Simulation summary

Calculations on interstitial H near the interface of monoclinic HfO2(001) on amorphous SiO2 (4.7 Å into the monoclinic HfO2 from interface 1, bonded to 1 O at charge +1, bonded to 3 Hf at charge -1) with HISS (remark: one site in one model; shallow levels aren't counted) yield a thermodynamically stable charge state at E_F = E_VBM of monoclinic HfO₂ of 1 e and a lowest-energy charge state with E_F at the CBM of monoclinic HfO₂ of -1 e.